Simulation summary

Compound & Symmetry & Case & Method & Remark & Energy of substitution [eV] \\
\hline
Sc4BiAs2 & P21/m & Sb substituting for Bi, 1 in 4 & SevenNet-0 (machine-learned potential) & doubtful: it relaxed to a cell whose proportions differ from the given one's by over 8% & -0.59 \\
ordered In$_{0.25}$Al$_{0.75}$As$_{0.125}$Sb$_{0.875}$ & #156 & $\mathrm{Pb_{In}}$ center (next to 3 As and 1 Sb), 1 in 6 & r2SCAN+rVV10 & - & 1.19 \\
Ca$_{3}$Ni$_{6}$Pd$_{2}$Pt & #12 & $\mathrm{Au_{Ni}}$ center, 1 in 18 & PBEsol & doubtful: it relaxed to a cell whose proportions differ from the given one's by over 8% & -0.58 \\
B2 MnNi & - & $\mathrm{Zn_{Ni}}$ center, 1 in 16 & PBEsol & - & 0.17 \\
YRh3P & I4mm & Pt substituting for Rh (12-fold site), 1 in 15 & HSE06 & - & -0.35 \\
cubic Laves phase Cr$_{2}$Nb & - & $\mathrm{Ga_{Cr}}$ center, 1 in 16 & BLYP & doubtful: it includes the strain energy of another functional's geometry & -0.32 \\
ordered PbS$_{0.25}$Se$_{0.5}$Te$_{0.25}$ & #65 & $\mathrm{P_{Se}}$ center, 1 in 8 & r2SCAN+rVV10+SOC & doubtful: it includes the strain energy of another functional's geometry & 1.88 \\
Cd6ZnS4Se3 & R3m & Sb substituting for S (site 3 of 4), 1 in 12 & PBEsol & doubtful: it relaxed to a cell whose proportions differ from the given one's by over 8% & 2.57 \\
Cu$_{3}$RuZn$_{4}$ & #123 & $\mathrm{Al_{Zn}}$ center, 1 in 16 & PET-OMat-S (machine-learned potential) & - & -0.59 \\
ordered In$_{0.2}$Al$_{0.8}$P$_{0.2}$As$_{0.8}$ & #160 & $\mathrm{Ge_{As}}$ center (site 3 of 4), 1 in 16 & r2SCAN+rVV10 & - & 1.95 \\
orthorhombic LaInO3 & Pnma & Y substituting for La, 1 in 8 & r2SCAN+rVV10 & - & 0.03 \\
CsCl-type CoSi & Pm-3m & Cu substituting for Co, 1 in 16 & MACE-MPA-0 (machine-learned potential) & - & 1.89 \\
C$_{6}$Ti$_{2}$V$_{3}$Zr & #12 & $\mathrm{Mo_{Ti}}$ center, 1 in 4 & r2SCAN & - & 2.00 \\
Zr4C2TeSe & P-6m2 & Ti substituting for Zr (site 1 of 2), 1 in 16 & r2SCAN & - & 0.67 \\
In$_{3}$S$_{4}$ & #141 & $\mathrm{Bi_{In}}$ center (4-fold site), 1 in 12 & r2SCAN & - & 1.14 \\
GeSc$_{2}$Te & #166 & $\mathrm{As_{Te}}$ center, 1 in 7 & PBEsol & - & 0.34 \\